Computed values

[r2SCAN+rVV10] GaAl₆Sb₇ [No. 160], neutral point defect V_{Sb} (site 2 of 7), 42 atoms per supercell: net spin magnetisation per cell = 1 μ_B, highest spin moment of any atom = 0.144 μ_B
[HSE06] Na2CaP2O7 [P-1], neutral Na vacancy (4-fold site), 48-atom cell, from the pure elements (remark: doubtful: it includes the strain energy of another functional's geometry): ΔEf = 5.47 eV
[DD-RSH-CAM] LiCu₂TaS₄ [No. 111]: calculated VBM–CBM gap = 3.74 eV
[SOGGA] Ti₃In₃Al₂, thin film exposing the (10-10) face, ca. 13 Å thick, in the ordered crystal's own setting, outermost Al sites occupied by Ga: density of electronic states g(E) within roughly 0.2 eV on either side of the Fermi level = 0.749 states/eV per atom